Q: What does transition-state theory on optB88-vdW//r2SCAN+rVV10 give for bis(cyclopentadienyl)dihydridomolybdenum adsorbed on a full inhibitor layer of butanethiol (bound by BuSH → C4H9S* + ½ H2; 5.9 per nm²) on bare (110) face of molybdenum (1.54 nm² periodic slab, gas held at 10 Pa) (remark: not checked against measurements; with estimated vibrations)?
A: The log10 of the equilibrium fractional coverage by the intact molecule, ignoring reactions (250 °C) is -8.9.

Task: estimate the r2SCAN+rVV10 result for SiCl<sub>2</sub> adsorption on Si(100)-2×1 with a single Cl on each atom of every dimer (not dissociated, surface concentration 0.85E14 cm-2) (remark: at best metastable, as a reacted form is lower in r2SCAN+rVV10).
Answer: shortest nonbonded distance from adsorbate Si to surface Cl 3.21 Å and largest change in Si-Cl bond length on adsorption 0.012 Å

Task: estimate the HSE06-D3//r2SCAN+rVV10 result for tricarbonyl(1,3-cyclohexadiene)ruthenium adsorbed on amorphous SiO2 with 4.1 F per nm² (coverage 0.69 per nm², intact) (remark: not checked against measurements; one small patch, and a learned potential made the glass; the surface is metastable, as it has a lower form).
Answer: adsorption energy (negative if bound) -0.86 eV

Task: estimate the PBEsol on r2SCAN geometries result for a neutral Mo vacancy in MoSi2 (space group I4/mmm) (remark: not checked against measurements; may not be converged with the cell's size).
Answer: formation energy (against bulk Mo) 3.84 eV

Q: What does r2SCAN on r2SCAN+rVV10 geometries give for one Ne atom in hydrogenated amorphous silicon carbon nitride (SiCN:H) with 21 at.% H (model composition Si<sub>46</sub>N<sub>32</sub>C<sub>26</sub>H<sub>28</sub>) (in the ring of 6 Si, 3 C and 3 N atoms forming one cell's bottleneck, centered 0.69 Å from the closest atom of the undeformed glass, with a closest contact of 2.15 Å between Ne and H) (remark: not checked against measurements; the glass is a bond-switching model; bonds of the glass change)?
A: The barrier to permeation (highest point of the easiest path through the glass, relative to the free gas) is 1.80 eV.

Q: What does HSE06-D3(BJ) on r2SCAN+rVV10 geometries give for a parallel bilayer of SnS2 on H-MoTe2 midway between AbA BcA and AbA CaB stacking (stacking listed bottom to top, anions in uppercase, layers strained to a common in-plane lattice constant) (remark: not checked against measurements)?
A: The electrostatic potential step (vacuum above minus below) is -27.7 mV.

Q: What does r2SCAN+rVV10 give for a slab model of the orthorhombic Pca21 ZrO<sub>2</sub> (110) surface (free-standing, 7 cation layers) (polar c axis, bare surfaces) (remark: not checked against measurements)?
A: The mean bond length in cation layer 7 (counted from the face with the higher vacuum level) is 2.075 Å.

Q: What does r²SCAN give for a Ga atom (bonded to 4 O; 3.89 Å from the defect) at an O vacancy (charge 0; the missing O was bonded to 2 In and 1 Ga; nearest metals Ga at 1.6 Å, In at 1.7 Å, In at 2.5 Å, In at 3.5 Å and In at 3.5 Å) in InGaZnO<sub>4</sub> (amorphous, quench rate = 270 K/ps) (remark: such values missed their lab check; a learned potential made the glass; the sign means little, as η is near 1)?
A: The quadrupole coupling C_Q of ⁷¹Ga is 17.6 MHz and the field-gradient asymmetry η is 0.95.